First-principles data

1. alpha-aluminum oxide, substitutional Mo on the Al site (Mo$_\text{Al}$), direction-averaged, defect charge +3, carrier-phonon scattering not included: r2SCAN + T-matrix and Boltzmann transport (remark: this method missed its lab check on dopants that give free carriers; the defect's scattering is probably a little low; may not be converged in the phonon mesh) κ$_{lat}$(300 K) at a defect concentration of 1×10¹⁷ cm⁻³ 39.5 W m-1 K-1, phononic thermal conductivity at 300 K with 1 × 10¹⁸ defects per cubic centimeter 39.2 W m-1 K-1, lattice thermal conductivity at 300 K for a defect concentration of 1 × 10¹⁹ cm⁻³ 36.9 W m-1 K-1, lattice heat conductivity for 1 × 10²⁰ defects per cubic centimetre at 300 K 26.2 W m-1 K-1, lattice thermal conductivity κ$_L$ (300 K, 1e21 defects/cm³) 12.1 W m-1 K-1
2. wz-AlN:Mg,Si with 8.33% Mg and 8.33% Si as percentages of all cation sites, (0001) epitaxial film, +1% biaxial strain, alloy modeled by one Al$_{40}$Mg$_4$Si$_4$N$_{48}$ SQS: r2SCAN (remark: the same calculation in HSE06 missed its lab check) calculated energy gap (counting any defect levels) 4.02 eV
3. gas-phase reaction SbH2(OiPr) → SbH + iPrOH: ωB97M(2)//PBE0-D3(BJ) (remark: not checked against measurements; the products need a change of spin) enthalpy of activation, ΔH‡, at T = 298 K for one step 190.2 kJ/mol
4. methyl-functionalized amorphous SiO$_2$ (model of SiOCH) with 2.8 Si-CH$_3$/nm² and 1.4 OH/nm², reaction [C8H18O3P]* + Ru(tmm)(CO)3 → [C8H18O3P]Ru(tmm)(CO)2* + CO (Ru(tmm)(CO)3 = tricarbonyl(trimethylenemethane)ruthenium) at a full inhibitor layer of octylphosphonic acid (bound by OctPO3H2 + OH* → PC8H18O3* + H2O; 0.7 per nm²), 1.45 nm² supercell: rev-vdW-DF2//r2SCAN+rVV10 (remark: not checked against measurements; an unconfirmed saddle; one patch of a glass that a learned potential made; the slab may have a lower form) apparent barrier (transition state vs. separated reactants) 1.38 eV, activation barrier from the adsorbed state 1.94 eV
5. aqueous-phase reaction of HF, aided by H$_3$O⁺, with the silicon nitride model compound Si(NHSiH$_3$)$_2$(NH$_2$)-NH$_2$ to break the Si–N bond, associative route in 1 M pre-associated etchant with 3 extra explicit solvent waters: LC-ωPBE-D3(BJ)/SMD//B3LYP-D4 (remark: this method missed its lab check; the change with temperature is unreliable; rough, as its top isn't a saddle; ωB97M-V's Si-N barriers are far below those from measured etch rates) base-10 logarithm of the per-bond Eyring rate in s⁻¹ at 80 °C and a pre-associated etchant concentration of 1 mol L⁻¹ 6.5
6. octafluorocyclobutane adsorbed on bare Ti(0001), adsorbed without dissociation, 0.84/nm²: r2SCAN+rVV10 (remark: the slab's magnetism is unchecked; the slab's magnetism is probably much exaggerated; at best metastable, as a reacted form is lower in r2SCAN+rVV10) minimum nonbonded F(ads)···Ti(surf) distance 3.23 angstrom
7. conversion of the ring species cyclo[C(CH$_2$CH$_3$)(O)CHCHCHCHCH]* to cyclo[C(CH$_2$CH$_3$)(O)CHCCHCHCH]* with release of H* onto Ru(0001): r2SCAN+rVV10//rev-vdW-DF2 (remark: not checked against measurements) energy change of the surface reaction, each species adsorbed on its own 0.29 eV
8. face-centered cubic Rh(100) coated with a thin melt-quenched SiC film, 43 atoms/nm² layer, averaged over 2 samples, 116 Å² surface cell: r2SCAN (remark: a learned potential made the layer) mean Rh-Si bond length between added atoms and substrate 2.40 angstrom